Simulation summary

bismuth tantalum oxide BiTa7O19 (space group P-6c2, hexagonal), T = 300 K; r2SCAN meta-GGA; median phonon group velocity (heat-carrying modes, κ_max direction) 2.8 km/s